According to PBEsol on HSE06 geometries, Mn incorporated on the Ga sublattice next to Li in an interstitial position in gallium nitride (GaN) (charge 0, spin 5/2, about Cs symmetry, nucleus: Mn with 4 N at 1.99 to 2.15 Å and 1 Li at 2.31 Å, part of the defect and with the most spin) has a net spin on the atom (in its Voronoi cell) of 4.295 electrons.
According to DD-PBE0 on HSE06 geometries, Tc incorporated on the Zr sublattice in monoclinic zirconium dioxide [P2_1/c] (charge -1, spin 1, about C1 symmetry, nucleus: Tc with 6 O at 2.00 to 2.22 Å, part of the defect and with the most spin) has a net spin on the atom (in its Voronoi cell) of 1.691 electrons.
According to HSE06, Sr incorporated on the Hf sublattice next to Ta incorporated on the Hf sublattice in monoclinic hafnia [P2_1/c] (charge -2, spin 1/2, about C1 symmetry, nucleus: Hf with 7 O at 2.05 to 2.23 Å, 3.4 Å from the atom with the most spin) has a net spin on the atom (in its Voronoi cell) of 0.008 electrons, a net s spin on the atom (in its PAW sphere) of 0.001 electrons and a net d spin on the atom (in its PAW sphere) of 0.007 electrons.
At the HSE06 level, La on Al's site next to Y on Al's site in α-Al2O3 [R-3c] (charge -1, spin 1/2, about C1 symmetry, nucleus: Y with 7 O at 2.08 to 3.04 Å, part of the defect and with the most spin) shows a net spin on the atom (in its Voronoi cell) of 0.301 electrons, a net s spin on the atom (in its PAW sphere) of 0.023 electrons, a net p spin on the atom (in its PAW sphere) of 0.061 electrons, a net d spin on the atom (in its PAW sphere) of 0.255 electrons and a net f spin on the atom (in its PAW sphere) of 0.006 electrons.
At the HSE06 level, Si incorporated on the La sublattice in A-lanthana (charge 0, spin 1/2, about Cs symmetry, nucleus: La with 7 O at 2.39 to 2.85 Å, with the most spin, mean of 2 alike) (remark: this charge is never the stable one; probably depends on the cell's size) shows a net spin on the atom (in its Voronoi cell) of 0.127 electrons, a net s spin on the atom (in its PAW sphere) of 0.001 electrons, a net p spin on the atom (in its PAW sphere) of 0.006 electrons, a net d spin on the atom (in its PAW sphere) of 0.048 electrons and a net f spin on the atom (in its PAW sphere) of 0.011 electrons.
According to r2SCAN on HSE06 geometries, substitutional Ag next to H in an interstitial position in silicon (Si) (charge 0, spin 1, about C3v symmetry, nucleus: Si with 4 Si at 2.34 to 2.36 Å, 5.81 Å from the atom with the most spin, mean of 3 alike) (remark: not fully relaxed) has a net spin on the atom (in its Voronoi cell) of 0.011 electrons.
According to PBEsol on HSE06 geometries, Ag incorporated on the Ge sublattice in rutile germania [P4_2/mnm] (charge -1, spin 1, about D2h symmetry, nucleus: Ag with 6 O at 2.04 to 2.06 Å, part of the defect and with the most spin) has a net spin on the atom (in its Voronoi cell) of 0.841 electrons.
At the PBEsol on HSE06 geometries level, C incorporated on the O sublattice next to N incorporated on the O sublattice in ordered Hf0.5Zr0.5O2 [Pc] (polar orthorhombic phase, Hf and Zr in alternate (001) planes, charge 0, spin 1/2, on the O site with 2 Hf and 2 Zr at a mean 2.19 Å and the O site with 2 Hf and 2 Zr at a mean 2.19 Å, about C1 symmetry, nucleus: Hf with 6 O at 2.03 to 2.39 Å and 1 C at 2.60 Å, 2.6 Å from the atom with the most spin) shows a net spin on the atom (in its Voronoi cell) of 0.048 electrons.
According to r2SCAN on HSE06 geometries, Au on Ge's site in diamond-cubic Ge [Fd-3m] (at the measured lattice, charge -2, spin 1/2, about Cs symmetry, nucleus: Ge with 4 Ge at 2.43 to 2.46 Å, 6.12 Å from the atom with the most spin) (remark: sensitive to the k-mesh) has a net spin on the atom (in its Voronoi cell) of 0.016 electrons.
According to PBEsol on HSE06 geometries, Mg incorporated on the Si sublattice next to P incorporated on the Si sublattice in 4H-silicon carbide (4H polytype, charge +1, spin 1, on the quasi-cubic site of Si and the quasi-cubic site of Si, about C1 symmetry, nucleus: P with 4 C at 1.75 to 1.83 Å, part of the defect, 3.79 Å from the atom with the most spin) has a net spin on the atom (in its Voronoi cell) of 0.003 electrons.
According to r2SCAN on HSE06 geometries, substitutional Be next to substitutional Sn in cubic diamond (carbon) (charge +1, spin 1/2, about Cs symmetry, nucleus: C with 3 C at 1.52 to 1.56 Å, 1 Be at 1.70 Å and 1 Sn at 2.25 Å, 3.11 Å from the atom with the most spin, mean of 2 alike) has a net spin on the atom (in its Voronoi cell) of 0.070 electrons.
At the r2SCAN on HSE06 geometries level, Fe incorporated on the Ga sublattice next to Mg incorporated on the Ga sublattice in β-gallium(III) oxide (charge +1, spin 3/2, on the Ga site with 6 O at a mean 2.00 Å and the Ga site with 6 O at a mean 2.00 Å, about C1 symmetry, nucleus: Mg with 6 O at 1.97 to 2.20 Å, part of the defect, 3.08 Å from the atom with the most spin) (remark: the ground state is unsure) shows a net spin on the atom (in its Voronoi cell) of 0.005 electrons.
At the HSE06 level, Se on As's site next to interstitial H in zinc-blende GaAs [F-43m] (charge +1, spin 1/2, about C3v symmetry, nucleus: Ga with 4 As at 2.44 to 2.45 Å, 5.86 Å from the atom with the most spin, mean of 3 alike) (remark: this charge is never the stable one) shows a net spin on the atom (in its Voronoi cell) of 0.007 electrons, a net s spin on the atom (in its PAW sphere) of 0.002 electrons and a net p spin on the atom (in its PAW sphere) of 0.005 electrons.
At the PBEsol on HSE06 geometries level, C incorporated on the N sublattice next to Ca incorporated on the Al sublattice in aluminum nitride (AlN) (charge +1, spin 1/2, about Cs symmetry, nucleus: Ca with 3 N at 2.17 to 2.23 Å and 1 C at 2.31 Å, part of the defect, 2.23 Å from the atom with the most spin) (remark: this charge is never the stable one) shows a net spin on the atom (in its Voronoi cell) of 0.047 electrons.
At the PBEsol on HSE06 geometries level, Pd incorporated on the Si sublattice in zinc blende Si0.5Ge0.5 (an ordered alloy, charge +1, spin 1/2, about C3v symmetry, nucleus: Ge with 3 Si at 2.39 Å and 1 Pd at 2.43 Å, with the most spin) (remark: sensitive to the k-mesh) shows a net spin on the atom (in its Voronoi cell) of 0.192 electrons.
According to r2SCAN on HSE06 geometries, vanadium incorporated on the Ti sublattice in antiferrodistortive STO (charge 0, spin 1/2, about C1 symmetry, nucleus: Ti with 6 O at 1.87 to 2.05 Å, 3.87 Å from the atom with the most spin, mean of 2 alike) (remark: some of the distortion may be the host's own) has a net spin on the atom (in its Voronoi cell) of 0.018 electrons.
According to PBEsol on HSE06 geometries, F on O's site next to F on O's site in cubic Y2O3 [Ia-3] (charge +1, spin 1/2, about C1 symmetry, nucleus: F with 4 Y at 2.29 to 2.42 Å, part of the defect, 2.42 Å from the atom with the most spin) (remark: this charge is never the stable one) has a net spin on the atom (in its Voronoi cell) of 0.083 electrons.
According to HSE06, N incorporated on the O sublattice next to N incorporated on the O sublattice in hafnium silicate (HfSiO4) [I4_1/amd] (charge -1, spin 1/2, about C1 symmetry, nucleus: Hf with 2 N at 2.03 to 2.24 Å and 6 O at 2.15 to 2.36 Å, 2.24 Å from the atom with the most spin) (remark: this charge is never the stable one) has a net spin on the atom (in its Voronoi cell) of -0.020 electrons, a net s spin on the atom (in its PAW sphere) of -0.001 electrons, a net p spin on the atom (in its PAW sphere) of -0.001 electrons and a net d spin on the atom (in its PAW sphere) of -0.020 electrons.
At the PBEsol on HSE06 geometries level, Ge incorporated on the P sublattice in indium phosphide (InP) (charge 0, spin 1/2, about C1 symmetry, nucleus: In with 3 P at 2.56 to 2.58 Å and 1 Ge at 2.58 Å, 2.58 Å from the atom with the most spin) (remark: sensitive to the k-mesh) shows a net spin on the atom (in its Voronoi cell) of 0.006 electrons.
According to PBEsol on HSE06 geometries, Ni incorporated on the Sn sublattice in cassiterite (tin dioxide) (charge +1, spin 1/2, about C2v symmetry, nucleus: Sn with 6 O at 2.05 to 2.09 Å, 3.63 Å from the atom with the most spin, mean of 2 alike) has a net spin on the atom (in its Voronoi cell) of -0.001 electrons.
At the r2SCAN on HSE06 geometries level, Te incorporated on the P sublattice next to H in an interstitial position in gallium phosphide (GaP) (charge +1, spin 1/2, about Cs symmetry, nucleus: Ga with 4 P at 2.34 to 2.38 Å and 1 H at 2.56 Å, 3.92 Å from the atom with the most spin, mean of 2 alike) (remark: this charge is never the stable one) shows a net spin on the atom (in its Voronoi cell) of 0.034 electrons.